Calculated properties

Q: What does ωB97M-V//ωB97X-D3(BJ) give for the gas-phase protolysis NbF5 + PH3 → Nb(PH2)F4 + HF?
A: The Eckart tunneling factor at the highest transition state (100 °C) is 1.3, the Eckart tunneling factor at the highest transition state (200 °C) is 1.2, the Eckart tunneling factor at the highest transition state (300 °C) is 1.1 and the Eckart tunneling factor at the highest transition state (400 °C) is 1.1.